First-principles data

cubic gallium arsenide, (001) plane strained biaxially by +4.5%, remaining dimensions unchanged by GFN1-xTB (tight binding) => energy relative to the unstrained cell 34.34 meV/atom, mean in-plane stress, positive in tension 4.569 GPa